Computed values

CdTe (cadmium telluride) in Pnma
functional: r2SCAN+rVV10
effective hole mass parallel to a: 0.19 m0
effective mass of holes in the b direction: 0.76 m0
hole eff. mass (c direction): 1.9 m0
observed: CdTe (F-43m): hole mass = 0.72 m_e; CdTe (zincblende, F-43m): hole mass = 0.63 m_e (300 K)